Computed values

Within ωB97X-D3(BJ), gaseous GeCl3(hfac)⁻ (doublet, anion of: trichloro(hexafluoroacetylacetonato)germane) is found to have a Ge partial atomic charge (Hirshfeld) of 0.47 e, a min. signed Hirshfeld charge on one Cl atom of -0.28 e, a highest q_Hirshfeld among the Cl atoms of -0.19 e, a summed Hirshfeld atomic charges of the hexafluoroacetylacetonato ligand of -0.79 e, a Hirshfeld spin density on Ge of 0.02 and a Hirshfeld spin population on each Cl atom of 0.00.